First-principles data

Nb1 O4 V1 (space group Cmmm, #65), uniaxial strain ∥ [010]: +3%, transverse dimensions constant | PBE | net magnetization 0.32 μ_B/atom
Bi1 Fe1 O3 (space group R3c, #161), (0001) biaxial strain, ε = -0.5% | r2SCAN (remark: not the ground state) | calculated band gap E_g 0.00 eV